compound; symmetry; theory; remark; result
K2Mo3O10; C2/c; RPBE; it relaxed far from the starting structure; formation energy -2.00 eV atom⁻¹
geikielite (MgO3Ti); R-3; HSE06; the highest of several in any direction; LO phonon frequency at Γ 830 cm^-1